## 4H-SiC (P63mc), F on C's site, in its lowest form at each charge
DD-r²SCAN results
remark: not checked against measurements
(+/0) charge transition level above the VBM: 3.01 eV
d(ET − EV)/dp, +1/0 level: 11 meV/GPa
linear pressure coefficient of E_CBM − ε(+1/0): -8 meV/GPa

## o-hafnium oxide (Pca2₁), substitutional Sr on the Hf site
DD-RSH-CAM results
(2+/−) charge transition level above the VBM: 1.52 eV
(2+/−) charge transition level below the CBM: 5.58 eV
(−/2−) charge transition level above the VBM: 1.83 eV
(−/2−) charge transition level below the CBM: 5.27 eV

## beta-Si3N4 (P63/m), interstitial Pt, net spin 0 μB at charge 0 and 1 μB at charge -1
HISS results
remark: one charge is never the lowest (negative U); this method missed its lab check
(0/−) charge transition level above the VBM: 4.97 eV
(0/−) charge transition level below the CBM: 1.65 eV

## Co_W-V_Se defect pair in a free-standing 2H-WSe₂ monolayer
rev-vdW-DF2 results
remark: such values missed their lab check
(+/0) charge transition level above the VBM: 0.22 eV
(+/0) charge transition level below the CBM: 1.38 eV
ε(+1/0) − E_vac: -5.09 eV
(0/−) charge transition level above the VBM: 1.18 eV
(0/−) charge transition level below the CBM: 0.42 eV
ε(0/-1) − E_vac: -4.13 eV

## hexagonal La2O3 (P-3m1), interstitial Cu
DD-RSH-CAM results
remark: a lower state may be missing; less sure for a partly filled d or f shell; r2SCAN misplaces the host's 4f levels; the host's gap may be too wide; this method missed its lab check
(3+/2+) charge transition level above the VBM: 0.85 eV
(3+/2+) charge transition level below the CBM: 5.43 eV
(2+/+) charge transition level above the VBM: 2.58 eV
(2+/+) charge transition level below the CBM: 3.71 eV
(+/−) charge transition level above the VBM: 5.02 eV
(+/−) charge transition level below the CBM: 1.26 eV

## diamond cubic silicon, As substitutional neighboring C at an interstitial site, lowest formation energy configuration for each q
r2SCAN results
(0/−) charge transition level above the VBM: 0.55 eV
d(ET − EV)/dp, 0/-1 level: -12 meV/GPa
linear pressure coefficient of E_CBM − ε(0/-1): -5 meV/GPa

## interstitial Te inside the layer in free-standing monolayer 2H-MoTe2
r²SCAN+rVV10+SOC results
remark: the same atoms are lower as another defect; such values missed their lab check
(+/0) charge transition level above the VBM: 0.21 eV
(+/0) charge transition level below the CBM: 0.83 eV
ε(+1/0) − E_vac: -4.74 eV
(0/−) charge transition level above the VBM: 1.01 eV
(0/−) charge transition level below the CBM: 0.02 eV
ε(0/-1) − E_vac: -3.93 eV

## HZO (Pc), substitutional Pt on the Hf site, total magnetic moment 1 μB for q = -5 and 0 μB for q = -6
HSE06 results
remark: it has rearranged away from the named sites; one charge is never the lowest (negative U); an unsure charge correction
(5−/6−) charge transition level above the VBM: 4.19 eV
(5−/6−) charge transition level below the CBM: 1.43 eV

## interstitial S inside the layer in free-standing monolayer 2H-MoS2
r²SCAN+rVV10+SOC results
remark: the same atoms are lower as another defect; such values missed their lab check
(0/−) charge transition level above the VBM: 1.81 eV
(0/−) charge transition level below the CBM: -0.09 eV
ε(0/-1) − E_vac: -4.31 eV

## alpha-quartz silica, substitutional C on the Si site neighboring substitutional F on the O site, lowest formation energy configuration for each q
DD-r²SCAN results
remark: its two charges lie on unlike sites or axes; not checked against measurements
(+/0) charge transition level above the VBM: 6.67 eV
d(ET − EV)/dp, +1/0 level: 99 meV/GPa
linear pressure coefficient of E_CBM − ε(+1/0): 30 meV/GPa

## Ti_W defect in a free-standing 2H-WS₂ monolayer
dielectric-dependent range-separated hybrid r²SCAN results
remark: such values missed their lab check
(0/−) charge transition level above the VBM: 1.17 eV
(0/−) charge transition level below the CBM: 1.76 eV
ε(0/-1) − E_vac: -5.27 eV
(−/2−) charge transition level above the VBM: 2.24 eV
(−/2−) charge transition level below the CBM: 0.69 eV
ε(-1/-2) − E_vac: -4.19 eV

## α-gallium oxide, substitutional La on the Ga site
HSE06 results
remark: less sure for a partly filled d or f shell; the host's gap may be too narrow
(3+/+) charge transition level above the VBM: 0.44 eV
(3+/+) charge transition level below the CBM: 4.20 eV
(+/0) charge transition level above the VBM: 0.66 eV
(+/0) charge transition level below the CBM: 3.98 eV

## ZrO2 (Pca21), Ca on Zr's site
DD-RSH-CAM results
(0/2−) charge transition level above the VBM: 1.82 eV
(0/2−) charge transition level below the CBM: 4.65 eV

## Mn_Zr defect in a free-standing 1T-ZrS₂ monolayer
dielectric-dependent range-separated hybrid r²SCAN results
remark: the defect holds the carrier little better than the perfect sheet does; such values missed their lab check
(2+/0) charge transition level above the VBM: 0.42 eV
(2+/0) charge transition level below the CBM: 2.44 eV
ε(+2/0) − E_vac: -7.08 eV

## h-boron nitride (P6₃/mmc), substitutional Si on the B site
r²SCAN+rVV10 with HSE06 band edges results
remark: a charge may not be stable; the host's gap may be too narrow; this method missed its lab check
(+/0) charge transition level above the VBM: 3.56 eV
(+/0) charge transition level below the CBM: 1.96 eV
(0/−) charge transition level above the VBM: 3.68 eV
(0/−) charge transition level below the CBM: 1.83 eV
measured: BN (h-BN, P63/mmc): defect level below the conduction band 1.2 eV (film, for Si, donor, approximate, measured above 700 K, temperature-dependent resistivity); BN (hexagonal, P63/mmc): defect level below the conduction band 1.2 eV (film, for Si, donor, measured above 700 K, temperature-dependent resistivity)